Crystal, Case, Functional, Remark, "Hf-O distance of the bond formed in the reaction, in the product geometry [Å]"
amorphous SiO2 film surface with an areal OH density of 4.1/nm², "reaction O-H* + HfCl4 → O-HfCl3* + HCl, 1.45 nm² cell", r²SCAN+rVV10, one patch of a glass that a learned potential made; the slab has a lower form, 1.97